{"compound": "substitutional nitrogen impurity (N_O) in an amorphous oxide of In and Ga in the atomic ratio 1:2", "system": "where the host O had bonds of 1.84 Å to Ga and 2.11 and 2.19 Å to In, Fermi level at the bottom of the conduction band, with respect to 1/2 N2 and 1/2 O2", "method": "HSE06 (relaxed in HSE06)", "remark": "a learned potential made the glass; not checked against measurements, and a related check on crystals missed; one site in one model", "E^f (q = 0) [eV]": 4.57, "E^f (q = -1) [eV]": 3.50}
{"compound": "4H-SiC", "space_group": "P63mc", "system": "Mg on Si's site next to a vacancy of C, 4H polytype, charge +1, spin 1/2, on the hexagonal site of Si and the quasi-cubic site of C, about C1 symmetry, nucleus: C with 4 Si at 1.88 to 1.89 Å, 2.91 Å from the atom with the most spin, the highest in isotropic coupling's size of 3 such", "method": "HSE06", "smallest-magnitude principal value of the ¹³C hyperfine tensor [MHz]": 7.03, "¹³C hyperfine principal value A2 (intermediate in magnitude) [MHz]": 7.26, "principal ¹³C hyperfine coupling constant of largest magnitude [MHz]": 25.1, "core-polarization contribution to the ¹³C isotropic hyperfine coupling constant [MHz]": -6.40}
{"compound": "the reaction (CH3)2NNH2* → N(CH3)2* + NH2* on Mo/N-terminated β-Mo2N(001)", "method": "rev-vdW-DF2", "remark": "not checked against measurements", "energy change of the surface reaction, each species adsorbed on its own [eV]": -1.80}
{"compound": "bare Ru(0001)", "system": "bis(ethylcyclopentadienyl)ruthenium adsorbed on a full inhibitor layer of 1,2-ethanedithiol (bound by ethanedithiol → C2H5S2* + ½ H2; 3.2 per nm²), 1.57 nm² cell, gas at 10 Pa", "method": "transition-state theory on optB88-vdW//r2SCAN+rVV10", "remark": "not checked against measurements; with estimated vibrations", "log10 θeq of the intact molecule at 250 °C, neglecting reactions": -6.6}
{"compound": "hydrogenated amorphous silicon carbonitride (SiCN:H) with 39% H (modelled as Si36N22C28H54)", "system": "reaction Si-H + HF → Si-F + H2 of one molecule with one Si-H bond, at one 1.5 Å bond picked for a low product, with the attacked Si bonded to 1 H, 2 N and 1 C, and the leaving H to 1 Si", "method": "r2SCAN+rVV10", "remark": "barely checked against measurements; the glass is a bond-switching model; probably about 0.2 eV too low, to judge by coupled cluster on molecules", "ΔE‡ (relative to the separated gas molecule and glass) [eV]": 0.98, "activation energy relative to the molecule's lowest-energy state next to the bond [eV]": 1.38}
{"compound": "bare monoclinic HfO2(-111)", "system": "C atom (in C5HF6O2; bonded to 3 F and C; C-F 1.34 to 1.35 Å, C-C 1.55 Å) of reacted hexafluoroacetylacetone (enol) (split into C5HF6O2 (on Hf) and H (on O)), coverage 0.76 per nm²", "method": "HSE06 ΔSCF on r2SCAN+rVV10 geometries", "remark": "its lab check passed, but had no case like this; other products may be lower", "C 1s BE (vs. E_vac of the adsorbate-free surface, one-point calibration to experiment) [eV]": 298.03}
{"compound": "amorphous 5:1:3 indium-gallium-zinc oxide", "system": "O atom (bonded to 1 In, 1 Ga and 1 Zn; 3.21 Å from the defect) at an O vacancy holding two H (charge +2; as one H on metal and a hydroxyl; the missing O was bonded to 3 In and 1 Ga; nearest metals Ga at 1.8 Å, In at 2.3 Å, In at 2.3 Å, In at 2.3 Å and In at 3.5 Å)", "method": "HSE06 on r2SCAN geometries", "remark": "such values missed their lab check; a learned potential made the glass", "nuclear quadrupole coupling constant C_Q of ¹⁷O [MHz]": 5.18}
{"compound": "amorphous 2:1:2 indium-gallium-zinc oxide", "system": "O atom (bonded to 1 In and 2 Zn; 2.31 Å from the defect) at interstitial H (charge +1; as a hydroxyl; nearest metals Zn at 2.5 Å, Zn at 2.6 Å, In at 2.8 Å, Zn at 2.9 Å and Zn at 3.0 Å)", "method": "r²SCAN", "remark": "such values missed their lab check; a learned potential made the glass", "nuclear quadrupole coupling constant C_Q of ¹⁷O [MHz]": 3.14, "quadrupolar asymmetry parameter ηQ": 0.38}
{"compound": "Si(100)-(2×1), with one H on each dimer atom", "system": "reaction Si-H* + Ru(tmm)(CO)3 → Si-Ru(CO)3(tmm·H)* (Ru(tmm)(CO)3 = tricarbonyl(trimethylenemethane)ruthenium), 1.18 nm² cell", "method": "HSE06-D3(BJ)//r2SCAN+rVV10", "remark": "r2SCAN+rVV10 missed its lab check on barriers; from a constrained structure, not a true saddle", "barrier height measured from the adsorbed state [eV]": 1.59, "ΔE‡ relative to the separated reactants [eV]": 1.10}
{"compound": "amorphous SiO2 film surface with an areal OH density of 4.1/nm²", "system": "reaction [C6H4N3]* + MoCl5 → Cl* + [C6H4N3]MoCl4 at a full inhibitor layer of benzotriazole (bound by benzotriazole + OH* → C6H4N3* + H2O; 2.1 per nm²), less one molecule per cell,, A = 1.45 nm², P = 10 Pa", "method": "transition-state theory on rev-vdW-DF2//r2SCAN+rVV10", "remark": "not checked against measurements; from a constrained structure, not a true saddle; one patch of a glass that a learned potential made; the reference layer relaxed to a lower form; the slab has a lower form; with estimated vibrations", "base-10 logarithm of the per-site net rate in s⁻¹ at 250 °C, assuming no competing reactions": -10.0, "base-10 logarithm of the per-site net rate in s⁻¹ at 400 °C, assuming no competing reactions": -8.0, "base-10 logarithm of the per-site net rate in s⁻¹ at 550 °C, assuming no competing reactions": -6.7}
{"compound": "reaction Al(CH3CH(CH2)CH3)(dmap)* → Al(CH3CH(CH2)CH3)* + dmap* on Al-terminated θ-CuAl2(001)", "system": "dmap: 1-dimethylamino-2-propoxide", "method": "harmonic transition-state theory on optB88-vdW//rev-vdW-DF2", "remark": "the same calculation in rev-vdW-DF2 missed its lab check on barriers; DFT didn't follow the whole path", "log10 k_fwd (s⁻¹) at 200 °C": 2.2, "log10 k_fwd (s⁻¹) at 300 °C": 4.1, "log10 k_fwd (s⁻¹) at 400 °C": 5.4, "log10 of the reverse rate constant in s⁻¹ at 300 °C, per site at unit coverages": 6.7}
{"compound": "hcp Cs", "system": "r2SCAN-relaxed structure", "method": "r²SCAN", "⟨vF⟩ [×10⁵ m/s]": 6.28}
{"compound": "dissociation of adsorbed CH2NH into adsorbed CHNH and adsorbed H on the Ru/Si-terminated (110) surface of CsCl-type RuSi", "method": "r2SCAN+rVV10//rev-vdW-DF2", "remark": "not checked against measurements", "energy change of the surface reaction, each species adsorbed on its own [eV]": 0.26}
{"compound": "interstitial H in amorphous In2O3", "system": "mean over sites, Fermi level at the conduction band minimum, against ½H2", "method": "HISS", "remark": "a learned potential made the glass; not checked against measurements; some of its traps are shallow in r2SCAN, and may ionise in a larger cell", "E^f (q = -1) [eV]": 0.58}
{"compound": "gas-phase protolysis MoO2Br2 + CH3CH(CH3)OH → MoO2(CH3CH(CH3)O)Br + HBr", "method": "ωB97X-D3(BJ)", "interatomic distance R(Mo-O) of the newly created bond in the first product [Å]": 1.84, "Mo–O Mayer bond order in the first product (new bond)": 0.97, "Hirshfeld partial charge on the Mo atom of the first product [e]": 0.90, "newly formed H–Br bond distance in product 2 [Å]": 1.42, "H-Br Mayer BO (bond formed, product 2)": 0.99}
{"compound": "titanium on the gallium site with added hydrogen near the interface of a-Al2O3 on a-InGa3Zn2O8", "system": "at a depth of 2.2 Å in amorphous InGa3Zn2O8 from interface 1", "method": "r²SCAN", "remark": "one site in one model; not checked against measurements", "H binding energy with EF at the valence band edge of a-InGa3Zn2O8 (free-atom reference, positive = bound) [eV]": 4.45, "dissociation energy for release of a free H atom, EF at midgap of a-InGa3Zn2O8 [eV]": 3.60, "detachment energy of hydrogen as a free atom when the Fermi level lies at the conduction band edge of amorphous InGa3Zn2O8 [eV]": 2.74}
{"compound": "Co(0001), with a full layer of H in fcc hollows", "system": "butanethiol adsorbed, 0.84 nm² cell", "method": "r2SCAN+rVV10", "remark": "not checked against measurements", "molecular adsorption energy, E(surface + molecule) − E(surface) − E(molecule) [eV]": -0.58}
{"compound": "gaseous Ir(EtCp)(C2H4)", "system": "name: (ethylcyclopentadienyl)(ethylene)iridium", "method": "ωB97X-D3(BJ)", "vibrational zero-point energy [eV]": 5.316}
{"compound": "Zr-substituted β-Ga2O3 (C2/m, Zr on Ga sites, Zr/(Zr+Ga) = 4.17 at.%, 1.6×10²¹ cm⁻³)", "system": "periodically repeated neutral dopants, site with 6 O neighbors and point symmetry m, r2SCAN lattice constants of the pristine host, no SOC", "method": "LAK on r2SCAN geometries", "remark": "not checked against measurements", "mean energy of the Zr d level in the conduction band relative to the VBM [eV]": 5.37, "minimum energy E_min of the Zr d-derived band in the CB (vs. VBM) [eV]": 4.95, "top of the Zr d states in the conduction band, measured from the valence band maximum [eV]": 5.69, "Zr d-level filling in the conduction band [%]": 0.0, "Zr site-projected character of the CB-resonant Zr d state [%]": 69}
{"compound": "Al", "space_group": "Fm-3m", "system": "substitutional Cu-Ti pair (both on Al sites), supercell of 108 sites, pair distance 2.91 Å, ideal sites 2.82 Å apart, 4 shared host neighbours", "method": "RPBE on rescaled r2SCAN geometries", "remark": "the same calculation in r2SCAN missed its lab check on indium's pairs in Cu and Ag; takes r2SCAN's k-mesh correction, which is too large for this functional; may not be converged with the k-mesh", "binding energy (positive for attraction) [eV]": -0.012}
{"compound": "beta-Si3N4", "system": "Cr substituting for Si, neutral charge state, spin moment 2 μB, defect density 1×10²⁰ cm⁻³, orientationally averaged", "method": "r2SCAN + T-matrix and Boltzmann transport", "remark": "this method missed its lab check; leaves out scattering by the defect's spin or reorientation; this method makes the pure crystal's conductivity far too high", "200 K lattice thermal conductivity [W m⁻¹ K⁻¹]": 158, "400 K lattice thermal conductivity [W m⁻¹ K⁻¹]": 81.3, "600 K lattice thermal conductivity [W m⁻¹ K⁻¹]": 56.2}
{"compound": "2H-MoSe2", "space_group": "P63/mmc", "system": "Hf on Mo's site", "method": "G₀W₀@r2SCAN + r2SCAN+rVV10 relaxation energies", "remark": "spin-orbit coupling matters here, and is left out; less sure for a partly filled d or f shell; not converged with the cell's size; not checked against measurements", "trap level Et − Ev (−1/−2) [eV]": 0.70}
{"compound": "shorted thin-film capacitor of wurtzite-structured Al0.67Sc0.33N(0001) with Ti-terminated TiN(111) as top and bottom electrodes", "system": "8 cation planes thick, ordered alloy with zigzag chains of the rarer cation, rock-salt TiN strained to fit the film, abrupt single-domain model, with 1 N added for each outermost cation at its top interface, polarized toward the top interface", "method": "r2SCAN+rVV10", "remark": "not checked against measurements; the electrode is strained by up to 5.6%", "Pz(film center)/Pz(bulk) [%]": 107}
{"compound": "amorphous 4:2:3 indium-gallium-zinc oxide", "system": "O atom (bonded to 3 In; 3.84 Å from the defect) at an O vacancy (charge 0; the missing O was bonded to 3 In; nearest metals In at 1.6 Å, In at 2.0 Å, In at 2.2 Å, Ga at 3.0 Å and Zn at 3.2 Å)", "method": "HSE06 on r2SCAN geometries", "remark": "such values missed their lab check; a learned potential made the glass", "nuclear quadrupole coupling constant C_Q of ¹⁷O [MHz]": 6.36}